Relaxed structures from a DFT study of an ordered monolayer of the aminosilane C15H33NSi (O-H* + R-SiMe2(NMe2) → O-SiMe2R* + HNMe2, R = undec-10-enyl) on β-Si3N4(0001) with 6.0 OH and 6.0 NH per nm²; 2 molecules per nm², 1 per cell

They can include metastable forms, forms that only their symmetry keeps from distorting, and reference structures, such as a clean host or a free molecule. Many lattices were held, and may come from another functional. Learned potentials proposed many of the starting structures, and made any amorphous part.

A slab (13 C, 38 H, 20 N, 3 O and 16 Si atoms), relaxed in rev-vdW-DF2 with the first 20 atoms held:
90
Lattice="6.5791 3.7984 0 -6.5791 3.7984 0 0 0 48" pbc="T T F"
H 1.971 1.461 1
H 4.328 4.775 1
H 0.28 5.159 1
H -0.657 2.727 1.36
H -3.89 3.005 1.359
H -2.033 5.664 1.36
Si 1.52 2.207 2.197
N -0.203 2.392 2.197
N -4.406 2.779 2.197
N 2.193 3.798 2.197
Si 3.908 4.011 2.197
Si 1.152 5.177 2.197
N -1.97 6.225 2.197
N 1.97 1.372 3.649
Si -1.152 2.42 3.649
Si -3.908 3.586 3.649
N -2.193 3.798 3.649
N 4.406 4.818 3.649
N 0.203 5.205 3.649
Si -1.52 5.389 3.649
Si 1.508 2.203 5.112
N -0.22 2.402 5.108
N -4.394 2.791 5.116
N 2.192 3.796 5.136
Si 3.914 4.005 5.108
Si 1.154 5.186 5.12
N -1.962 6.211 5.11
N 1.929 1.37 6.577
Si -1.159 2.416 6.578
Si -3.915 3.6 6.591
N 4.402 4.814 6.561
N 0.223 5.224 6.592
Si -1.504 5.403 6.591
N -2.192 3.807 6.686
N -0.172 2.433 8.007
N -4.394 2.751 8.037
Si 3.888 4.035 8.036
N -2.015 6.276 7.97
Si 1.548 2.219 8.055
Si 1.135 5.176 8.078
N 2.19 3.811 8.188
H -0.475 3.192 8.634
H -3.578 2.603 8.654
H -2.165 5.684 8.789
H -1.3 1.472 9.197
H -4.671 4.179 9.187
O 4.35 4.949 9.335
O 2.027 1.351 9.371
O 0.149 5.124 9.373
H -2.554 4.681 10.814
H -1.579 3.186 10.938
H 5.271 3.63 11.034
Si -0.122 5.227 11.029
H -6.128 3.859 11.21
C -1.676 4.223 11.302
H 1.307 2.434 11.443
H 2.273 4.748 11.499
C -0.399 7.015 11.497
C 1.32 4.532 12.022
C 1.235 3.036 12.367
H -1.896 4.164 12.378
H -0.51 7.092 12.593
H -4.185 4.323 12.707
H 0.246 2.805 12.81
H 3.317 2.838 12.925
H 1.36 5.12 12.962
C 2.323 2.583 13.344
H -2.905 2.529 13.674
C -4.302 4.885 13.652
H 1.275 0.817 14.036
H 2.233 3.163 14.284
H -2.259 4.898 14.364
H 5.114 4.458 14.466
C -3.226 4.434 14.643
C -3.051 2.915 14.703
H -3.982 2.447 15.074
H 0.072 6.335 15.147
H -0.955 2.987 15.231
C -1.637 0.958 15.519
C -1.875 2.467 15.57
H -3.453 4.827 15.653
H 4.031 4.219 15.842
H 0.435 1.107 16.099
C -0.129 6.643 16.184
C -0.449 0.498 16.376
H -2.039 2.787 16.617
H 0.137 4.673 16.931
C -0.091 5.719 17.147
H -0.649 0.7 17.443
H -0.292 5.978 18.191

A slab (13 C, 38 H, 20 N, 3 O and 16 Si atoms), relaxed in rev-vdW-DF2 with the first 20 atoms held:
90
Lattice="6.5791 3.7984 0 -6.5791 3.7984 0 0 0 48" pbc="T T F"
H 1.971 1.461 1
H 4.328 4.775 1
H 0.28 5.159 1
H -0.657 2.727 1.36
H -3.89 3.005 1.359
H -2.033 5.664 1.36
Si 1.52 2.207 2.197
N -0.203 2.392 2.197
N -4.406 2.779 2.197
N 2.193 3.798 2.197
Si 3.908 4.011 2.197
Si 1.152 5.177 2.197
N -1.97 6.225 2.197
N 1.97 1.372 3.649
Si -1.152 2.42 3.649
Si -3.908 3.586 3.649
N -2.193 3.798 3.649
N 4.406 4.818 3.649
N 0.203 5.205 3.649
Si -1.52 5.389 3.649
Si 1.511 2.204 5.108
N -0.219 2.392 5.11
N -4.388 2.786 5.107
N 2.191 3.799 5.135
Si 3.914 4.004 5.118
Si 1.153 5.189 5.113
N -1.963 6.209 5.117
N 1.967 1.376 6.56
Si -1.149 2.4 6.589
Si -3.906 3.593 6.575
N 4.41 4.793 6.59
N 0.223 5.24 6.579
Si -1.502 5.391 6.594
N -2.186 3.796 6.686
Si 1.547 2.206 8.036
N -0.139 2.402 7.968
N -4.382 2.729 8.004
N -1.994 6.234 8.042
Si 3.911 4.029 8.075
Si 1.151 5.144 8.056
N 2.205 3.788 8.186
H -3.572 2.607 8.628
H -2.524 5.6 8.661
H -0.581 2.816 8.791
H -4.656 4.168 9.173
H -0.601 5.758 9.217
O 2.094 1.336 9.333
O 4.337 4.932 9.363
O 0.179 5.168 9.385
H -0.997 3.608 10.794
H 0.45 0.968 11.029
Si -2.009 1.315 11.018
H -2.77 3.707 10.975
H -0.392 6.999 11.184
C -1.868 3.161 11.302
H 3.089 2.316 11.416
C -0.418 0.463 11.481
H 2.177 4.639 11.54
C 3.147 4.406 12.024
C 3.24 2.904 12.34
H -1.747 3.36 12.381
H -0.304 0.502 12.576
H 4.256 2.655 12.704
H -4.456 4.194 12.745
H 3.151 4.977 12.975
H 1.205 2.714 13.052
C 2.226 2.449 13.393
C -4.298 4.748 13.689
H 0.651 6.29 13.666
H -3.284 4.47 14.036
H 2.392 3.023 14.327
H 0.29 1.021 14.546
C -5.335 4.285 14.718
H -0.685 4.309 14.675
C 0.985 6.576 14.682
H 1.934 6.034 14.846
H -1.008 6.644 15.527
H -5.009 4.583 15.735
C -0.297 4.602 15.67
C -0.052 6.11 15.704
H 0.669 4.074 15.785
H -2.248 4.604 16.644
H 0.276 6.402 16.721
C -2.585 1.973 16.805
H -0.488 2.052 16.784
H -3.539 2.507 16.815
C -1.422 2.629 16.784
C -1.261 4.12 16.762
H 3.952 4.68 16.827
H -0.862 4.453 17.741

A slab (13 C, 38 H, 20 N, 3 O and 16 Si atoms), relaxed in rev-vdW-DF2 with the first 20 atoms held:
90
Lattice="6.5791 3.7984 0 -6.5791 3.7984 0 0 0 48" pbc="T T F"
H 1.971 1.461 1
H 4.328 4.775 1
H 0.28 5.159 1
H -0.657 2.727 1.36
H -3.89 3.005 1.359
H -2.033 5.664 1.36
Si 1.52 2.207 2.197
N -0.203 2.392 2.197
N -4.406 2.779 2.197
N 2.193 3.798 2.197
Si 3.908 4.011 2.197
Si 1.152 5.177 2.197
N -1.97 6.225 2.197
N 1.97 1.372 3.649
Si -1.152 2.42 3.649
Si -3.908 3.586 3.649
N -2.193 3.798 3.649
N 4.406 4.818 3.649
N 0.203 5.205 3.649
Si -1.52 5.389 3.649
Si 1.511 2.205 5.118
N -0.22 2.394 5.117
N -4.397 2.791 5.111
N 2.194 3.8 5.135
Si 3.916 4.004 5.111
Si 1.152 5.186 5.108
N -1.973 6.206 5.106
N 1.951 1.38 6.586
Si -1.158 2.406 6.594
Si -3.924 3.591 6.591
N 4.423 4.789 6.576
N 0.205 5.206 6.56
Si -1.517 5.389 6.578
N -2.197 3.796 6.69
N -0.179 2.405 8.042
N -4.436 2.721 7.97
Si 1.131 5.158 8.038
N -2.031 6.24 8.004
Si 1.541 2.192 8.069
Si 3.872 4.039 8.053
N 2.172 3.795 8.182
H -2.534 5.6 8.636
H -0.456 3.192 8.652
H -3.893 2.933 8.81
H -1.311 1.471 9.195
H -0.645 5.755 9.179
O 0.102 5.118 9.333
O 2.123 1.362 9.362
O 4.368 4.889 9.372
H -0.504 0.673 11.048
Si 1.902 1.378 11.039
H 0.591 6.864 10.978
H 0.71 3.591 11.147
H -3.129 2.372 11.345
H 2.464 3.786 11.345
H -2.224 4.696 11.28
C 0.451 0.268 11.416
C 1.607 3.139 11.599
C -3.133 4.488 11.88
C -3.201 2.996 12.255
H -6.22 3.941 12.506
H -4.187 2.766 12.701
H 1.483 3.158 12.696
H 4.475 4.277 12.698
H -1.121 2.774 12.83
H -3.007 5.087 12.805
C -2.123 2.563 13.25
C 4.364 4.879 13.618
H -0.923 6.293 13.72
H 3.349 4.656 13.998
H -2.205 3.182 14.166
H -0.185 1.068 14.361
H 0.49 4.416 14.504
C 5.413 4.434 14.639
C -1.028 6.711 14.74
H 2.05 2.493 15.155
H -1.959 6.278 15.153
H 1.083 6.749 15.201
H -1.398 1.062 15.634
C 0.37 4.742 15.555
C 0.165 6.256 15.581
H -0.536 4.231 15.93
H 2.468 4.866 16.045
C 1.876 2.818 16.191
C 1.587 4.277 16.37
H 0.043 6.604 16.625
H -4.457 4.652 16.958
C 1.917 1.906 17.166
H 1.435 4.502 17.44
H 1.746 2.182 18.21
